When Ag3Zn2In2 [P-1, No. 2] is calculated with r²SCAN, the shortest Zn–Zn distance is 2.57 Å, the NN Ag–Zn separation is 2.72 Å, the NN Zn–In separation is 2.76 Å and the NN Ag–In separation is 2.82 Å.
When Rb2MnSiSe4 [Fddd] is calculated with r2SCAN+rVV10, the NN Si–Se separation is 2.29 Å, the NN Mn–Se separation is 2.51 Å and the NN Rb–Se separation is 3.52 Å.
We ran r²SCAN on BaCu2Ge3O9·H2O [Cmcm, No. 63] and found that its NN O–H separation is 0.99 Å, its NN Ge–O separation is 1.75 Å, its NN Cu–O separation is 1.92 Å and its NN Ba–O separation is 2.80 Å.
We ran r2SCAN+rVV10 on Ag2AlTe3 [Cc] and found that its NN Al–Te separation is 2.60 Å and its NN Ag–Te separation is 2.72 Å.
When MnAu5Zn [P4/mmm, No. 123] is calculated with r²SCAN, the NN Au–Zn separation is 2.61 Å, the shortest Au–Au distance is 2.87 Å and the NN Mn–Au separation is 2.87 Å.
We ran r2SCAN+rVV10 on La3As2 [P-3m1, No. 164] and found that its NN La–As separation is 2.98 Å.
When CaPu(PO4)2 [C2/m] is calculated with r²SCAN, the NN P–O separation is 1.49 Å, the NN Pu–O separation is 2.22 Å and the NN Ca–O separation is 2.31 Å.
When Cr2ZrTe4 [C2/m, No. 12] is calculated with r2SCAN+rVV10, the NN Cr–Te separation is 2.73 Å and the NN Zr–Te separation is 2.88 Å.
When La2Os2Cl [P63/mmc] is calculated with r2SCAN+rVV10, the shortest Os–Os distance is 2.48 Å, the NN La–Os separation is 3.02 Å and the NN La–Cl separation is 3.27 Å.
When MgHf2Ti [P4/mmm, No. 123] is calculated with r²SCAN, the NN Hf–Ti separation is 2.98 Å and the shortest Mg–Mg distance is 3.01 Å.
We ran r²SCAN on Hf2PdGa [P4/mmm] and found that its NN Hf–Pd separation is 2.88 Å and its NN Hf–Ga separation is 2.90 Å.
When KNa3Zn2Ge2 [Pm, No. 6] is calculated with r²SCAN, the NN Zn–Ge separation is 2.40 Å, the NN Na–Ge separation is 3.11 Å, the shortest Na–Na distance is 3.27 Å and the NN K–Ge separation is 3.32 Å.
When UCo5 [R-3m, No. 166] is calculated with r²SCAN, the shortest Co–Co distance is 2.35 Å and the NN U–Co separation is 2.74 Å.
We ran r2SCAN+U on Pu2(SO4)3 [C2/c, No. 15] and found that its NN S–O separation is 1.47 Å and its NN Pu–O separation is 2.33 Å.
When Ni9Al2Sn [P4/mmm, No. 123] is calculated with r²SCAN, the NN Ni–Al separation is 2.48 Å, the shortest Ni–Ni distance is 2.48 Å and the NN Ni–Sn separation is 2.54 Å.
When MgRuGe2 [Cmcm, No. 63] is calculated with r²SCAN, the NN Ru–Ge separation is 2.54 Å and the NN Mg–Ru separation is 2.69 Å.